r2SCAN gives LaAu3In4 (P4/mmm) a mean Bader charge (La) of 1.68 e, a mean Bader charge (Au) of -1.16 e and a mean Bader charge (In) of 0.45 e. r2SCAN gives Ba3Al2HfO8 (P-3m1) an electron effective mass of 0.79 electron masses. r2SCAN+rVV10 shifted to the HSE06 gap gives monoclinic C$_6$H$_6$MnN$_4$S$_2$ (P2$_1$/c) a refractive index at 589 nm (along c) of 1.64, a refractive index at 589 nm (along b) of 1.87 and a refractive index at 589 nm (perpendicular to the bc plane) of 1.91. r2SCAN gives monoclinic WRu$_2$ (C2/m) an electrons per atom (filled shells, W 5d) of 4.8, a band centre from the Fermi level (filled shells, W 5d) of -3.01 eV, an electrons per atom (filled shells, Ru 4d) of 7.2 and a band centre from the Fermi level (filled shells, Ru 4d) of -3.01 eV. r2SCAN+rVV10 shifted to the HSE06 gap gives monoclinic C$_3$H$_8$ClNO$_4$ (P2$_1$/c) an onset of direct absorption at 1 per μm of 8.60 eV, a calculated onset above band gap of 0.43 eV, an onset of direct absorption at 10 per μm of 9.30 eV, a direct absorption at 589 nm of 0.00 per μm and an efficiency of an ideal solar cell 0.5 μm thick by direct absorption of 0.0 %. r2SCAN predicts that orthorhombic La$_2$Ag$_2$Au$_3$ (Cmcm) has a resistivity times mean free path along worst axis of 25.7 ×10⁻¹⁶ Ω m². r2SCAN+U gives Li5CoF8 (Cmmm) an electrons per atom (filled shells, Co 3d) of 7.0, a band centre from the valence band top (filled shells, Co 3d) of -1.67 eV, an electrons per atom (filled shells, F 2p) of 5.7 and a band centre from the valence band top (filled shells, F 2p) of -2.48 eV. r2SCAN+rVV10 gives triclinic C$_{15}$H$_{14}$O$_2$ (P$\bar{1}$) an electrons per atom (filled shells, C 2p) of 2.8, a band centre from the valence band top (filled shells, C 2p) of -4.76 eV, an electrons per atom (filled shells, H 1s) of 0.7, a band centre from the valence band top (filled shells, H 1s) of -5.42 eV, an electrons per atom (filled shells, O 2p) of 4.6 and a band centre from the valence band top (filled shells, O 2p) of -4.24 eV.